crystal & system & functional & remark & quadrupole coupling C_Q of ¹⁷O [MHz] & field-gradient asymmetry η \\
\hline
low-density non-crystalline InGaZnO4 (mass density 5.53 g/cm³) & O atom (bonded to 1 In and 2 Ga; 3.03 Å from the defect) at an O vacancy (charge 0; the missing O was bonded to 2 In and 2 Zn; nearest metals In at 1.6 Å, In at 1.9 Å, Zn at 2.4 Å, Zn at 3.1 Å and Ga at 3.6 Å) & r2SCAN meta-GGA & such values missed their lab check; a learned potential made the glass & 5.99 & 0.32 \\